{"formula": "Cs2SrMnI2Br4", "sg": "I4/mmm", "xc": "r2SCAN meta-GGA", "remark": "doubtful: the cell and its end members may not have kept one structure", "enthalpy of mixing ΔH_mix from the Fm3̄m end members Cs₂SrMnBr₆ and Cs₂SrMnI₆ [meV per atom]": 6.061}
{"formula": "Br6 Po1 Rb2", "sg": "I4/m, #87", "xc": "LAK", "m_e* [m0]": 0.58}
{"formula": "HfTaGe", "sg": "Ima2", "xc": "DFT (PBEsol)", "D(E) averaged from about 0.2 eV below to about 0.2 eV above E_F [states/eV per atom]": 0.510, "shear modulus (VRH average) [GPa]": 110.6, "modulus of elasticity (Hill average) [GPa]": 274.4, "ħω_p (directional average) [eV]": 3.957, "directionally averaged resistivity–mean free path product [10⁻¹⁶ Ω m²]": 14.53, "Poisson's ratio (Hill)": 0.241}
{"formula": "Au2 Cu1 Ni1 Ti2 Zn2", "sg": "P4̄m2, #115", "xc": "PET-OMat-S (machine-learned potential)", "lowest zone-center optical phonon frequency (negative if imaginary) [1/cm]": -29.69}
{"formula": "Mg2PdAg", "sg": "P4/mmm", "xc": "r2SCAN meta-GGA", "volume per atom [Å3/atom]": 16.8}
{"formula": "Hf2VW", "sg": "Fm-3m", "xc": "r2SCAN+D3(BJ)", "net magnetic moment μ [μ_B/atom]": 0.65}
{"formula": "cubic ZrN", "case": "-1.6% (110) biaxial strain", "xc": "DFT-LDA", "D(E) averaged from about 0.2 eV below to about 0.2 eV above E_F [states/eV per atom]": 0.310, "average electron speed at the Fermi level [10⁵ m/s]": 10.53, "E_strained − E_unstrained [meV per atom]": 9.972, "⟨σ_∥⟩ (tension positive) [GPa]": -8.995}
{"formula": "In2Al5As4Bi3", "sg": "R3m", "case": "+1.6% uniaxial strain along [1-100]", "xc": "MACE-MPA-0 (machine-learned potential)", "E_strained − E_unstrained [meV per atom]": 0.993, "σ_uniaxial (tensile > 0) [GPa]": 0.700}
{"formula": "CsScS2", "sg": "P63/mmc", "case": "at 3 GPa", "xc": "r2SCAN+D3(BJ)-ATM", "remark": "without LO-TO splitting", "highest phonon wavenumber at q = 0 (without LO–TO splitting) [1/cm]": 386}
{"formula": "Bi1 Sb3 Se4 Te2", "sg": "Cm, #8", "xc": "r2SCAN+rVV10", "remark": "without LO-TO splitting", "highest phonon wavenumber at q = 0 (without LO–TO splitting) [1/cm]": 188}
{"formula": "Cd1 Hg1 Se3 Zn1", "sg": "Cc, #9", "case": "uniaxial strain ∥ [010]: -2%", "xc": "DFT (PBEsol)", "remark": "doubtful: the gap is so narrow that the bands may be crossed or inverted", "computed minimum direct energy gap [eV]": 0.101}
{"formula": "Ga1 In2 Se2 Te1", "sg": "P3m1, #156", "xc": "r2SCAN+SOC", "remark": "doubtful: the gap is so narrow that the bands may be inverted", "m_e* [m0]": 0.12}
{"formula": "As1 Cu3 S4", "sg": "P4̄3m, #215", "case": "+1.6% (001) biaxial strain", "measured": "unstrained As1 Cu3 S4 (enargite, Pmn21): band gap = 1.28 eV", "xc": "HSE06 hybrid DFT", "remark": "doubtful", "computed energy band gap [eV]": 0.35}
{"formula": "LiCu2Si", "sg": "Fm-3m", "case": "at 20 GPa", "xc": "DFT-LDA", "lowest zone-center optical phonon frequency (negative if imaginary) [1/cm]": 195.0}
{"formula": "Si4 Ti3 W3", "sg": "Amm2, #38", "xc": "optB86b-vdW", "remark": "doubtful: it includes the strain energy of another functional's geometry", "formation energy [eV atom⁻¹]": -0.50}
{"formula": "PbCd2SeS2", "sg": "Cm", "xc": "r2SCAN meta-GGA", "mean S–neighbor distance (3 nearest neighbors) [Å]": 2.582, "mean Se–neighbor distance (3 nearest neighbors) [Å]": 2.686}